- Ti$_{5}$AlSb$_{3}$ (space group P6$_{3}$/mcm): r2SCAN unscreened plasma energy of free electrons 2.08 eV, least unscreened plasma energy over polarisations 2.01 eV, lowest plasmon 17.66 eV, plasmonic quality −ε1/ε2 at 633 nm 0.04, sunlight absorbed by an opaque piece 45 %, daylight through a 10 nm film 29 %